DFT results

PET-OMAD-S (machine-learned potential) predicts that monoclinic Cd$_3$Hg$_3$Se$_2$TeS$_3$ [Cm, monoclinic] has a bulk modulus of 52 GPa. r2SCAN+SOC gives monoclinic Y$_2$PdSn$_3$ [Cm, monoclinic] a density of states within about 0.2 eV of the Fermi level of 0.559 states/eV per atom. LDA gives ScCu4Cd [F-43m] (+2.4% biaxial strain in the (110) plane) a density of states within about 0.2 eV of the Fermi level of 0.496 states/eV per atom, an energy relative to the unstrained cell of 12.12 meV/atom and a mean in-plane stress, positive in tension of 5.621 GPa. GAM predicts that orthorhombic BaAu$_2$SnTe$_4$ [I222, orthorhombic] (remark: doubtful: it relaxed to a cell whose proportions differ from the given one's by over 8%) has a bulk modulus of 15 GPa. PBEsol predicts that La2ScSn2 [Immm] has a volume of 29.5 Å³ per atom. PBEsol predicts that La2CuO2 [I4/mmm] (on the lattice of La2ZnO2) has a resistivity times mean free path, ρλ (along c) of 358.6 10⁻¹⁶ Ω m². vdW-DF-cx predicts that monoclinic YHfP$_2$ [C2/m, monoclinic] has a density of states within about 0.4 eV of the Fermi level of 0.348 states/eV per atom. PET-OMat-S (machine-learned potential) gives cubic Ge$_3$N$_4$ (germanium(IV) nitride) [I$\bar{4}$3d, cubic] an energy relative to the P63/m structure of 57.95 meV/atom.